DFT results

Q: What does optB88-vdW give for ordered In0.5Ga0.25Al0.25P [No. 156] (at 6 GPa)?
A: The calculated bandgap energy is 0.79 eV.
In experiments on In0.5Ga0.25Al0.25P (alloy, F-43m) at ambient pressure, the band gap is 2.25 eV (disordered alloy, at direct-indirect crossover composition).